PBEsol+DMFT gives cesium hexachlororuthenate (Cs₂RuCl₆) in Fm3̄m a largest long-lived d-shell local moment in the paramagnetic state of 1.756 μB and an instantaneous d-shell moment (maximum over sites) of 2.136 μB.
PBEsol+DMFT predicts that the (010) surface of Sr2FeNbO6 in P21/c (8.3 Å film) (remark: not the ground state) has a largest long-lived d-shell local moment in the paramagnetic state of 4.693 μB and an instantaneous d-shell moment (maximum over sites) of 4.723 μB.
PBEsol+DMFT gives a substitutional Y impurity at the Sr site in O₅SrV₂ in P2₁/m (sublattice concentration 1/4) a largest long-lived d-shell local moment in the paramagnetic state of 1.229 μB and an instantaneous d-shell moment (maximum over sites) of 1.734 μB.
PBEsol+DMFT gives F substituting for O (next to 1 Nb) in Mg3Nb2O8 in C2/m (1 in 16) a largest long-lived d-shell local moment in the paramagnetic state of 0.882 μB and an instantaneous d-shell moment (maximum over sites) of 1.502 μB.
PBEsol+DMFT gives orthorhombic copper germanate a largest long-lived d-shell local moment in the paramagnetic state of 0.865 μB and an instantaneous d-shell moment (maximum over sites) of 0.942 μB.
PBEsol+DMFT gives a neutral vacant Sr site (6-fold site) in O₈Si₂Sr₃V in P3̄m1 (supercell size: 42 atoms) a largest long-lived d-shell local moment in the paramagnetic state of 2.942 μB and an instantaneous d-shell moment (maximum over sites) of 3.017 μB.
PBEsol+DMFT predicts that the (100) surface of NdCoSb2 in P4/nmm (4.3 Å film) has a largest long-lived d-shell local moment in the paramagnetic state of 0.240 μB, an instantaneous d-shell moment (maximum over sites) of 1.407 μB and a m*/m_band of 1.293.
PBEsol+DMFT predicts that WNiP in P-62m has a largest long-lived d-shell local moment in the paramagnetic state of 0.047 μB, an instantaneous d-shell moment (maximum over sites) of 0.990 μB and a m*/m_band of 1.080.
PBEsol+DMFT predicts that the (101) face of BaFe₂Se₄ in I4/m (d_slab = 8.6 Å) (remark: not the ground state) has a largest long-lived d-shell local moment in the paramagnetic state of 1.886 μB and an instantaneous d-shell moment (maximum over sites) of 2.371 μB.
PBEsol+DMFT predicts that the (112̄0) face of C₄NbTa₂V in R3m (d_slab = 4.6 Å) has a largest long-lived d-shell local moment in the paramagnetic state of 0.197 μB, an instantaneous d-shell moment (maximum over sites) of 1.777 μB and a m*/m_band of 1.086.
PBEsol+DMFT gives manganese aluminum germanide (MnAlGe) in Pnma a largest long-lived d-shell local moment in the paramagnetic state of 0.117 μB and an instantaneous d-shell moment (maximum over sites) of 1.814 μB.
PBEsol+DMFT predicts that the (100) surface of MgCo2B2 in I4/mmm (3.4 Å film) has a largest long-lived d-shell local moment in the paramagnetic state of 0.267 μB, an instantaneous d-shell moment (maximum over sites) of 1.404 μB and a m*/m_band of 1.454.
PBEsol+DMFT gives a neutral vacant Pt site in CrMo₂NPt in P4/mmm (supercell size: 30 atoms) a largest long-lived d-shell local moment in the paramagnetic state of 2.241 μB and an instantaneous d-shell moment (maximum over sites) of 2.856 μB.
PBEsol+DMFT gives 2H-silver nickelate in P6₃/mmc a largest long-lived d-shell local moment in the paramagnetic state of 1.050 μB and an instantaneous d-shell moment (maximum over sites) of 1.528 μB.
PBEsol+DMFT gives a substitutional Au impurity at the Co site (next to 8 Co and 4 Ni) in Co₅Ni₄ in I4/mmm (sublattice concentration 1/15) a largest long-lived d-shell local moment in the paramagnetic state of 1.071 μB and an instantaneous d-shell moment (maximum over sites) of 1.695 μB.
PBEsol+DMFT predicts that a substitutional Se impurity at the Br site in palladium dibromide (PdBr₂) in P4₂/mnm (dopant: Se, 6.25%) has a largest long-lived d-shell local moment in the paramagnetic state of 0.145 μB and an instantaneous d-shell moment (maximum over sites) of 0.970 μB.
PBEsol+DMFT gives a substitutional vanadium impurity at the Li site in FeLa₂LiO₆ in R3̄ (sublattice concentration 1/4) (remark: not the ground state) a largest long-lived d-shell local moment in the paramagnetic state of 3.723 μB and an instantaneous d-shell moment (maximum over sites) of 3.857 μB.
PBEsol+DMFT predicts that a substitutional As impurity at the Ge site in Fe₂Ge₂Y in I4/mmm (dopant: As, 10%) has a largest long-lived d-shell local moment in the paramagnetic state of 0.563 μB and an instantaneous d-shell moment (maximum over sites) of 1.818 μB.
PBEsol+DMFT predicts that substitutional Ni in silicon (Si) in Ia3̄ (sublattice concentration 1/64) has a largest long-lived d-shell local moment in the paramagnetic state of 0.068 μB and an instantaneous d-shell moment (maximum over sites) of 0.956 μB.
PBEsol+DMFT gives the (110) surface of WMn2Si in Fm-3m (6.1 Å film) a largest long-lived d-shell local moment in the paramagnetic state of 0.954 μB, an instantaneous d-shell moment (maximum over sites) of 2.166 μB and a m*/m_band of 1.808.
PBEsol+DMFT gives the (100) face of AlFeLa₂O₆ in I4/m (d_slab = 8.1 Å) (remark: not the ground state) a largest long-lived d-shell local moment in the paramagnetic state of 4.692 μB and an instantaneous d-shell moment (maximum over sites) of 4.721 μB.
PBEsol+DMFT gives the (100) surface of Pd5Se in C2/m (7.7 Å film) a largest long-lived d-shell local moment in the paramagnetic state of 0.094 μB, an instantaneous d-shell moment (maximum over sites) of 0.746 μB and a m*/m_band of 1.166.
PBEsol+DMFT predicts that PdF2 in Pa-3 has a largest long-lived d-shell local moment in the paramagnetic state of 1.856 μB and an instantaneous d-shell moment (maximum over sites) of 1.895 μB.
PBEsol+DMFT predicts that B substituting for C (site 4 of 4) in Ta7NbC4 in P3m1 (25% B) has a largest long-lived d-shell local moment in the paramagnetic state of 0.077 μB and an instantaneous d-shell moment (maximum over sites) of 1.685 μB.